| Formula | Symmetry | Functional | Result |
|---|---|---|---|
| MgNbTe2Cl | P3m1 | HSE06+D3 | net spin moment 0.00 μB per atom |
| KTiAs | P4/nmm, No. 129 | r2SCAN meta-GGA | volume 32.9 Å³/atom |
| Ba$_2$BiIrO$_6$ | C2/m, No. 12 | r2SCAN meta-GGA | calculated electronic band gap 0.10 eV |
| SrRhAl$_4$Si$_2$ | P4/mmm, No. 123 | Meep, on r2SCAN | WGP extinction ratio at 365 nm 26.8 dB; optical transmission through the wire-grid polarizer (WGP) at 365 nm 66 % |